hydroxylated m-HfO$_2$($\bar{1}$11) (2.3 terminal OH/nm², 2.3 bridging OH/nm²), reaction O-H* + RuO4 → O-RuO3(OH)*, at a gas pressure of 10 Pa, in a 1.31 nm² simulation cell; transition-state theory on HSE06-D3(BJ)//r2SCAN+rVV10 (remark: r2SCAN+rVV10 missed its lab check on sticking probabilities; a lower path may exist; the adsorbed and transition states count from slightly different forms of the surface; the reference surface relaxed to a lower form; the surface rearranged as it relaxed); Arrhenius E$_a$ of the reaction from the adsorbed state at 250 °C 1.09 eV; log10 of the forward rate constant from the adsorbed state (s⁻¹) at 250 °C 2.6; log10 of the gross forward rate per site in s⁻¹ at 250 °C, not corrected for the reverse reaction -0.6
clean (100) surface of TiN, reaction Mo(cht)(CO)3 → C10H7MoO3* + H* (by C-H scission, on the surface's metal atoms; Mo(cht)(CO)3 = tricarbonyl(cycloheptatriene)molybdenum) at a full inhibitor layer of trimethoxy(propyl)silane (bound by Si(nPr)(OMe)3 → SiC5H13O2* + CH3O*; 1.7 per nm²), at a gas pressure of 10 Pa, in a 1.78 nm² simulation cell; transition-state theory on optB88-vdW//r2SCAN+rVV10 (remark: not checked against measurements; an unconfirmed saddle; with estimated vibrations); Arrhenius E$_a$ of the reaction from the adsorbed state at 250 °C 1.92 eV; log10 of the forward rate constant from the adsorbed state (s⁻¹) at 250 °C -5.4; log10(k$_{rev}$/s⁻¹) at 250 °C 9.3; log10 of the fraction of impinging molecules that react at 250 °C -15.7
pristine W(110), reaction Hf(NMe2)4 → C8H23HfN4* + H* (by C-H scission; Hf(NMe2)4 = tetrakis(dimethylamido)hafnium) at a full inhibitor layer of tris(dimethylamino)(methyl)silane (bound by SiMe(NMe2)3 → SiC5H15N2* + C2H6N*; 1.3 per nm²), at a gas pressure of 10 Pa, in a 1.48 nm² simulation cell; transition-state theory on optB88-vdW//r2SCAN+rVV10 (remark: not checked against measurements; an unconfirmed saddle; the inhibitors move aside, over an unknown barrier; with estimated vibrations); Arrhenius E$_a$ of the reaction from the adsorbed state at 250 °C 1.74 eV; log10 of the forward rate constant from the adsorbed state (s⁻¹) at 250 °C -8.3; log10 of the fraction of impinging molecules that react at 250 °C -18.1
methylated amorphous SiO$_2$ with 2.8 Si-CH$_3$/nm² and 1.4 OH/nm² (model of SiOCH), reaction C2H3O2* + N2H4 → AcOH + NHNH2* at a full inhibitor layer of acetic acid (bound by AcOH + OH* → C2H3O2* + H2O; 0.7 per nm²), at a gas pressure of 10 Pa, in a 1.45 nm² simulation cell; transition-state theory on rev-vdW-DF2//r2SCAN+rVV10 (remark: r2SCAN+rVV10 missed its lab check on layers' densities and losses; a higher saddle may lie on the way; one patch of a glass that a learned potential made; the slab may have a lower form); Arrhenius E$_a$ of the reaction from the adsorbed state at 250 °C 0.65 eV; log10 of the forward rate constant from the adsorbed state (s⁻¹) at 250 °C 6.4; log10(k$_{rev}$/s⁻¹) at 250 °C 10.0; log10 of the fraction of impinging molecules that react at 250 °C -6.9
bare Cu(111), reaction Rh(acac)3 → C15H20O6Rh* + H* (by C-H scission; Rh(acac)3 = tris(acetylacetonato)rhodium), 1.48 nm² cell, gas at 10 Pa; transition-state theory on rev-vdW-DF2//r2SCAN+rVV10 (remark: this method missed its lab check on sticking probabilities; a lower, reacted state exists); Arrhenius E$_a$ of the reaction from the adsorbed state at 250 °C 0.72 eV; log10 of the forward rate constant from the adsorbed state (s⁻¹) at 250 °C 5.3; log10(k$_{rev}$/s⁻¹) at 250 °C 6.7; log10 of the fraction of impinging molecules that react at 250 °C -9.6
pristine Ru(0001), reaction [C6H9]* + RuO4 → [C6H9]O2RuO2* at a full inhibitor layer of 1-hexyne (bound by BuCCH → C6H9* + ½ H2; 6.3 per nm²), less one molecule per cell,, at a gas pressure of 10 Pa, in a 1.57 nm² simulation cell; transition-state theory on optB88-vdW//r2SCAN+rVV10 (remark: not checked against measurements; from a constrained structure, not a true saddle; the adsorbed precursor is ionized, so this holds only at about one per cell; the rate leaves out the wait in a deeper state, so may be far too fast; the top may be a constrained point on the way into the layer; with estimated vibrations); Arrhenius E$_a$ of the reaction from the adsorbed state at 250 °C 0.29 eV; log10 of the forward rate constant from the adsorbed state (s⁻¹) at 250 °C 9.2
pristine Ta(110), reaction Ru(EtCp)2 → Ru(EtCp)* + EtCp* (Ru(EtCp)2 = bis(ethylcyclopentadienyl)ruthenium), at a gas pressure of 10 Pa, in a 1.23 nm² simulation cell; transition-state theory on rev-vdW-DF2//r2SCAN+rVV10 (remark: this method missed its lab check on sticking probabilities; a higher saddle may lie on the way; the adsorbed molecule has a nearly broken bond); Arrhenius E$_a$ of the reaction from the adsorbed state at 250 °C 0.75 eV; log10 of the forward rate constant from the adsorbed state (s⁻¹) at 250 °C 6.7
amorphous Al2O3 with 7.2 OH per nm², reaction C4H7O2* + H2 → nPrCOOH + H* at a full inhibitor layer of butanoic acid (bound by nPrCOOH + OH* → C4H7O2* + H2O; 4.5 per nm²), 1.11 nm² cell, gas at 10 Pa; transition-state theory on ωB97M-V//r2SCAN+rVV10 (remark: r2SCAN+rVV10 missed its lab check on layers' densities and losses; a higher saddle may lie on the way; one patch of a glass that a learned potential made; the reference surface relaxed to a lower form; the slab has a lower form); Arrhenius E$_a$ of the reaction from the adsorbed state at 250 °C 2.07 eV; log10 of the forward rate constant from the adsorbed state (s⁻¹) at 250 °C -8.5; log10(k$_{rev}$/s⁻¹) at 250 °C 7.0; log10 of the fraction of impinging molecules that react at 250 °C -22.0